First-principles data

Within r2SCAN+rVV10, an In_Sb[0] center (site 3 of 6) in As1 Ga4 In3 Sb6 [Cm, no. 8] (42-atom cell, chemical potentials of the pure elements) (remark: doubtful: it includes the strain energy of another functional's geometry) is found to have a formation energy of 1.38 eV.

Within PBEsol+DMFT, the (1 1 0) surface plane of Cu1 Fe1 O1 [P4/nmm, no. 129] (d_slab = 8.0 Å) (remark: not the ground state) is found to have a largest long-lived d-shell local moment in the paramagnetic state of 3.805 Bohr magnetons and a largest instantaneous d-shell moment m_inst of 3.853 Bohr magnetons.

Within HISS, a V_F[0] center (site 1 of 6) in a sheet of Ca1 F12 Sb2 (30 atoms per supercell) is found to have a calculated largest gap near E_F of 3.287 eV, a calculated energy gap between occupied and unoccupied states of 2.896 eV, a total spin magnetic moment of the cell of 1 Bohr magnetons and a largest atomic spin magnetic moment of 0.164 Bohr magnetons.

Within DFT-LDA, Mg5 S1 Se5 Sr1 [Cm, no. 8] is found to have a CBM effective mass of 0.15 m0.

Within optPBE-vdW, B1 Ni2 [I4/mcm, no. 140] is found to have a density of states N(E) averaged over approximately E_F ± 0.4 eV of 0.683 states/eV per atom.

Within vdW-DF2, a (110)-oriented film of Au1 Mg1 Sb1 (slab thickness of about 11 Å, indexed in the ordered cell, Mg atoms nearest the surface replaced with Sn) (remark: doubtful) is found to have an electron work function of 4.26 eV.

Within RS-DDH, a V_Sc[0] center (site 1 of 4) in Al3 N8 Sc5 [P4mm, no. 99] (32 atoms per supercell) (remark: doubtful) is found to have a calculated largest gap near E_F of 1.021 eV, a total spin magnetic moment of the cell of 0.250 Bohr magnetons and a largest atomic spin magnetic moment of 0.060 Bohr magnetons.

A V_Ti[0] center (next to 6 Co and 2 Ti) in Co3 Ti4 [R3̄, no. 148] (28 atoms per supercell) was studied in DFT (PBEsol), where its average outward breathing displacement of the defect's nearest neighbours equals -0.435 Å and its largest displacement magnitude among host-lattice atoms equals 1.225 Å.

Al1 Mo5 Pt1 Ti1 [Pmm2, no. 25] was studied in r2SCAN meta-GGA, where its calculated E_gap equals 0.00 eV.

Within BLYP, a V_Y[0] center (site 2 of 3) in Au4 Rh1 Y5 [P4/mmm, no. 123] (40-atom cell, chemical potentials of the pure elements) (remark: doubtful: it includes the strain energy of another functional's geometry) is found to have a formation energy of 1.78 eV.

Within SevenNet-l3i5 (machine-learned potential), a Ni_Ga center in Cu1 Ga1 Hg2 Se4 [I4̄, no. 82] (substitution level 1/5) is found to have a substitutional energy of 1.72 eV.

Within r2SCAN meta-GGA, a Cu_Zn center in Rh2 Sn4 Zn1 [R3̄m, no. 166] (substitution level 1/4) is found to have a density of states N(E) averaged over approximately E_F ± 0.4 eV of 0.396 states/eV per atom.

The (010) surface of HfTiSi [Pnma] (3.6 Å film) was studied in MACE-MPA-0 (machine-learned potential), where its surface formation energy equals 2.07 J/m².

Within r2SCAN meta-GGA, a Ni_Hf center in AlB2-type HfB₂ [P6/mmm, no. 191] (substitution level 1/8) is found to have a unit cell dimension a of 3.127 Å, a c of 3.459 Å, a doped-site bond distance d_avg, averaged over the 12 nearest neighbours of 2.516 Å and a volume change per atom of -1.296 %.

B4 Ir4 Rh1 Y2 [Fmmm, no. 69] was studied in SevenNet-0 (machine-learned potential), where its bulk elastic modulus equals 208 GPa.

Within DFT (PBEsol), the (001) surface of SrIrO4 [C2/c] (10.2 Å film) is found to have a calculated E_gap of 0.00 eV.